Simulation summary

Task: estimate the r2SCAN+rVV10 result for KSrPS$_4$ [Pnma].
Answer: net magnetization 0.00 μB per atom

Q: What does r²SCAN give for Ag$_2$BeSiS$_4$ [Pc]?
A: The net magnetization is 0.00 μB per atom.

Q: What does r2SCAN+U give for SrTi$_2$O$_5$ [Cmcm]?
A: The net magnetization is 0.00 μB per atom.

Task: estimate the r2SCAN+rVV10 result for Ga2AlAsTe3 [Cm].
Answer: net magnetization 0.00 μB per atom

Task: estimate the r²SCAN result for Ti3Pt [Pm-3n] (remark: the magnetic order is undecided).
Answer: net magnetization 0.12 μB per atom

Task: estimate the r2SCAN0 result for BaBe(PO$_4$)F [Cc].
Answer: net magnetization 0.00 μB per atom

Q: What does r²SCAN give for Mn$_3$Co [Cmcm]?
A: The net magnetization is 1.12 μB per atom.

Task: estimate the r2SCAN+U result for Ni$_3$Mo$_2$O$_8$(TeO$_3$) [C2/m].
Answer: net magnetization 0.00 μB per atom